PBEsol ΔSCF on r2SCAN+rVV10 geometries predicts that a surface Ti atom (bonded to 8 Si, and to S of the adsorbate; level with the adsorbate-free surface's top heavy atom) beside intact adsorbed BuSH on pristine C54 TiSi2(001) (surface concentration Γ = 0.64 nm⁻²) (remark: its lab check passed, but had no case like this; the thin slab distorts; the surface is metastable, as it has a lower form; its calibration, in a metal, may not carry over) has a Ti 2p3/2 core-level binding energy (CLBE, Fermi-level reference, aligned to one measured peak) of 453.83 eV.
PBEsol ΔSCF on r2SCAN+rVV10 geometries gives a surface Ti atom (bonded to 5 N, and to Si of the adsorbate; 0.1 Å below the adsorbate-free surface's top heavy atom) beside reacted SiCl4 (split into Cl3Si (on Ti) and Cl (on Ti)) on bare, unpassivated (100) TiN (surface concentration Γ = 0.86 nm⁻²) (remark: its lab check passed, but had no case like this; its calibration, in a metal, may not carry over; other products may be lower) a Ti 2p3/2 core-level binding energy (CLBE, Fermi-level reference, aligned to one measured peak) of 454.73 eV.
HSE06 ΔSCF on r2SCAN+rVV10 geometries predicts that a surface Ti atom (bonded to 4 O and 2 Cl; 2.6 Å below the surface's top heavy atom) of chlorinated rutile TiO2(110), with 2.6 terminal Cl and 2.6 bridging Cl per nm² (remark: its lab check passed, but had no case like this; its calibration, in a metal, may not carry over; less sure, as electrons probably drifted into a level that the hole pulls down; less sure for a transition metal in a compound) has a Ti 2p3/2 core ionization energy (vacuum-level reference, calibrated using one measured peak) of 464.51 eV.